Simulation summary

Crystal & System & Theory & Remark & Result \\
\hline
an O vacancy near the interface of ZrO2/SiO2 on Si(001) & 0.1 Å into the amorphous SiO2 from interface 3, the second interface of SiO2 with ZrO2, at a site bonded to 3 Zr, Fermi level at the VBM of Si, against O2 molecules & HISS & one site in one model; not checked against measurements & formation energy for a defect charge of +1 5.48 eV; formation energy for a defect charge of 0 6.09 eV \\
a-Ga-Zn-O (cation ratio Ga:Zn = 1:2) & Zn atom (neighbours O at 1.90, 1.96 and 2.05 Å; H at 1.68 Å; nearest metal Zn at 2.79 Å; 1.68 Å from the defect) at an O vacancy holding two H (charge +2; as one H on metal and a hydroxyl; the missing O was bonded to 4 Zn; nearest metals Zn at 1.8 Å, Zn at 1.9 Å, Zn at 2.1 Å, Zn at 2.4 Å and Zn at 3.4 Å) & LAK ΔSCF on r²SCAN geometries & not checked against measurements; a learned potential made the glass; without the cell's charged background, about 0.2 eV higher per unit of positive charge & E_B(Zn 2p) − ⟨E_B(Zn 2p, defect-free film)⟩ 0.41 eV \\
amorphous Ga2O3 & O atom (of those within 4 Å) whose 1s level changes most at an O vacancy (charge 0) & LAK with a full core hole on r²SCAN geometries & such values missed their lab check; a learned potential made the glass; some sites include a lasting rearrangement of the glass & arithmetic mean of the oxygen K-edge onsets of 33 sites (defined at 0.25 Mb, 1 eV spectral broadening, energy axis calibrated with the measured ZnO peak) 532.48 eV; lower end of the range of oxygen K-edge onsets across 33 sites (defined at 0.25 Mb, 1 eV spectral broadening, energy axis calibrated with the measured ZnO peak) 531.53 eV; O K-edge XANES onset energy (maximum across 33 sites, 0.25 Mb cross-section criterion, 1 eV broadening, energy scale aligned with the measured ZnO peak) 533.27 eV; 1σ width of the distribution of O K-edge absorption onset energies over 33 sites 0.45 eV; photon energy at which the O K-edge absorption cross-section rises to 0.25 Mb (mean of the 28 sites where the absorber is bonded to 3 Ga, 1 eV broadening, calibrated on the experimental ZnO peak) 532.55 eV \\
hydroxylated (-111) surface of monoclinic HfO2 with 2.3 terminal and 2.3 bridging OH groups per nm² & surface O atom (bonded to Hf, and to Zr of the adsorbate; 0.3 Å above the adsorbate-free surface's top heavy atom) beside the adsorbed product of the step O-H* + O-Zr(C5H5)(NMe2)2* → (O)2Zr(C5H5)(NMe2)* + HNMe2 (earlier: ZrCp(NMe2)3 binds at O-H and loses NMe2 as HNMe2), adsorbate coverage of 0.76 per nm² & HSE06 ΔSCF on r²SCAN+rVV10 geometries & its lab check passed, but had no case like this; the product may have lower forms & O 1s core-level binding energy (CLBE, from the surface's pre-adsorption vacuum level, aligned to one measured peak) 533.89 eV; O 1s binding energy shift relative to the substrate peak -1.31 eV \\
amorphous In-Ga oxide (In:Ga = 1:5) & O atom (bonded to 1 In and 2 Ga; to 3 Ga without the defect; 2.06 Å from the defect) at an O vacancy holding one H (charge +1; as H on metal; the missing O was bonded to 1 In and 2 Ga; nearest metals Ga at 1.7 Å, In at 2.2 Å, Ga at 2.8 Å, Ga at 3.0 Å and Ga at 3.3 Å) & r²SCAN & such values missed their lab check; a learned potential made the glass; includes a lasting rearrangement of the glass & C_Q (e²qQ/h) of ¹⁷O 5.60 MHz; electric field gradient asymmetry parameter 0.57 \\
gaseous BCl2(NMe2) & name: dichloro(dimethylamino)borane & G0W0@ωB97X-D3(BJ)//ωB97X-D3(BJ) & - & ionisation energy of occupied level 7, counted from the highest, degenerate levels grouped 14.0 eV; ionisation energy of occupied level 8, counted from the highest, degenerate levels grouped 14.0 eV; ionisation energy of occupied level 9, counted from the highest, degenerate levels grouped 14.6 eV; ionisation energy of occupied level 10, counted from the highest, degenerate levels grouped 16.0 eV; ionisation energy of occupied level 11, counted from the highest, degenerate levels grouped 16.3 eV; ionisation energy of occupied level 12, counted from the highest, degenerate levels grouped 16.4 eV \\
Si & Al_Si–Al_Si, M_tot = 0 μ_B at q = 0, M_tot = 1 μ_B at q = -1 & HSE & such barriers missed their lab check, and real ones can be far lower & Marcus barrier for electron capture in charge state 0 0.16 eV; non-radiative hole-capture barrier by Marcus theory, starting from charge state -1 0.04 eV \\
otherwise H-covered diamond(111) & reaction B(CH3)3(g) → B(CH3)2* + CH3* (dissociative adsorption) at two neighbouring top atoms (bare C and bare C), 0.88 nm² cell & rev-vdW-DF2//r²SCAN+rVV10 & r2SCAN+rVV10 missed its lab check on barriers; a spin crossing wasn't calculated; a structure isn't fully relaxed; its electronic state is in doubt & transition-state energy relative to the separated reactants -0.33 eV \\
amorphous Ga-Zn oxide (Ga:Zn = 5:1) & O atom (bonded to 3 Ga at 1.86 to 1.92 Å) (the higher in coupling of 2 such), defect-free, quenched sample 3 & r²SCAN & such values missed their lab check; a learned potential made the glass & C_Q (e²qQ/h) of ¹⁷O 5.26 MHz; electric field gradient asymmetry parameter 0.67 \\
HCHO adsorbed on the Si/Ti-terminated Ti5Si3(0001) surface & - & detailed balance with unit sticking on r²SCAN+rVV10//rev-vdW-DF2 & the same calculation in rev-vdW-DF2 missed its lab check on binding energies; run without spin, with rev-vdW-DF2's change with spin added; the program warned about an electronic state & log10(k_des/s⁻¹) at 200 °C -18.0; log10(k_des/s⁻¹) at 300 °C -11.9; log10(k_des/s⁻¹) at 400 °C -7.6 \\
(100) surface of Si0.5Ge0.5 whose dimers each carry OH on silicon and H on germanium, on alternate sides of the row & etch step (*GeH)(*Si)2Si(OH) + HF(g) + H2O(g) → (*GeH)(*Si)2SiF + H2O(g) + H2O(g) (HF replacing OH, with H2O as the proton's relay), reacting Si initially bonded to O (1.66 Å), Si (2.35 Å), Si (2.36 Å) and Ge (2.47 Å), breaking the 1.66 Å bond, cell area 1.22 nm² & HSE06-D3(BJ)//r²SCAN+rVV10 with a CCSD(T) cluster correction & r2SCAN+rVV10 missed its lab check on barriers; one random arrangement of the alloy; the saddle covers only part of the step & activation barrier relative to the adsorbed reactants 0.86 eV; transition-state energy relative to the separated reactants -0.33 eV; reverse activation energy relative to the adsorbed products 0.83 eV; overall activation barrier including desorption (largest uphill energy difference from any state to a later one) 0.86 eV \\
Ge-centred dangling bond with Si₂Ge back-bonds near the SiO2/Si0.5Ge0.5(001) interface with Si0.5Ge0.5 at its own relaxed lattice constant & 0.5 Å into the Si0.5Ge0.5 from interface 2, total charge 0, reaction: Ge• + H2 → Ge-H + H & RPBE & one path at one site in one model; the same calculation in HSE06 missed its lab check & reaction energy at infinite separation of reactants and products 1.62 eV \\